Calculated properties

Na4PtO4 [I4/m]
functional: GGA-PBE
volume: 13.8 Å³ per atom

CdSnO3 (cadmium metastannate) [C2/m], under biaxial strain of -3.6% in the (001) plane, other dimensions fixed
functional: GGA-PBEsol
mean distance to the nearest neighbour: 2.027 Å
shortest distance from O to its first shell of neighbours: 1.940 Å
longest distance from O to its first shell of neighbours: 2.158 Å

MoAl2 [I4/mmm]
functional: r²SCAN
lowest optical phonon at the zone centre (negative if imaginary): 252.5 cm⁻¹

InTe (indium monotelluride), nanosheet, strained +1% along both in-plane axes
functional: HSE03
calculated smallest direct gap: 1.694 eV

GaAl2N3 [P-3m1], under biaxial strain of +3.6% in the (10-10) plane
functional: GGA-PBEsol
volume: 9.2 Å³ per atom

Ba2AlTaO6 (barium aluminum tantalate) [Fm-3m], initial space group: Fm-3m
functional: GGA-PBEsol
formation energy: -3.12 eV per atom

Cs4NiAs2Cl12 [R-3m]
functional: GGA-PBE
largest spin moment on one atom: 1.409 μB

Mg2AsBr [R-3m]
functional: MACE-MPA-0 (machine-learned potential)
formation energy: -0.92 eV per atom

SrMn3O6 [C2/m]
functional: PBE+U
formation energy: -2.21 eV per atom

In4TeSe2S [P3m1], ordering with P3m1 symmetry, 25% of pairs unlike
functional: PET-OMat-S+D3(BJ) (machine-learned potential)
energy relative to the P3m1 order with 0% unlike pairs: -0.100 meV/atom

GeSi3O8 [P2/m], +3% biaxial strain in the (001) plane
functional: HSE06@PBE
calculated smallest direct gap: 5.320 eV

Sb2As2Se3Te3 [Pm]
functional: PBE+D3(BJ)
formation energy: -0.08 eV per atom

NbS2 (niobium disulfide), nanosheet
functional: revPBE
work function: 6.00 eV

BeSO4 (beryllium sulfate) [I-4]
functional: GGA-PBEsol
remark: without LO-TO splitting
highest zone-center phonon frequency: 1093 cm⁻¹

CdZnO2 [R-3m]
functional: GGA-PBE
formation energy: -1.12 eV per atom

InGaAlSb3 [P3m1]
functional: GGA-PBEsol
remark: doubtful
elastic constant C44: 22.69 GPa
Poisson's ratio (Hill average): 0.295
Vickers hardness (empirical estimate): 3.488 GPa
longitudinal speed of sound in a polycrystal: 3.910 km/s
transverse speed of sound in a polycrystal: 2.109 km/s
elastic Debye temperature: 223.7 K

Cd4Zn2SSe5 [P3m1]
functional: LAK
mean electron effective mass: 0.14 electron masses

Pb3Hf2SnO9 [P4mm]
functional: GGA-PBEsol
calculated band gap: 2.33 eV

NaLaAsI [P4/mmm]
functional: GGA-PBE
shear modulus (Hill average): 22.07 GPa
Young's modulus (Hill average): 55.56 GPa
elastic constant C11: 85.33 GPa
elastic constant C12: 40.83 GPa
elastic constant C13: 10.91 GPa

Y2Ga3AlN6 [Cm]
functional: PET-OMAD-S (machine-learned potential)
shear modulus (Hill average): 59.14 GPa
Young's modulus (Hill average): 157.0 GPa
Poisson's ratio (Hill average): 0.327
longitudinal speed of sound in a polycrystal: 6.603 km/s
transverse speed of sound in a polycrystal: 3.345 km/s
elastic Debye temperature: 474.3 K

Nb2S5 [P2/m]
functional: GGA-PBEsol
formation energy: -0.64 eV per atom

Bi2Sb2SeTe5 [R3m]
functional: MACE-MPA-0+D3(BJ) (machine-learned potential)
remark: without LO-TO splitting
highest zone-center phonon frequency: 182 cm⁻¹

InGa3O6 [R3], under biaxial strain of +1% in the (0001) plane
functional: PET-OMAD-S (machine-learned potential)
volume: 10.5 Å³ per atom

FePO3 [R3m]
functional: GGA-PBEsol
largest spin moment on one atom: 3.746 μB